DFT results

At the DFT-LDA level, TaNbW2O8 (space group Pm) (remark: doubtful: it includes the strain energy of another functional's geometry) shows an E_form of -2.62 eV atom⁻¹.
According to DFT (PBEsol), Mo2WGeSi5 (space group No. 8) has an E_form of -0.47 eV atom⁻¹.
At the DFT (PBE) level, AlSc3YN5 (space group No. 160) shows an E_form of -1.61 eV atom⁻¹.
At the MACE-MPA-0 (machine-learned potential) level, Al2Ta3Sc3N2 (space group No. 38) shows an E_form of -0.78 eV atom⁻¹.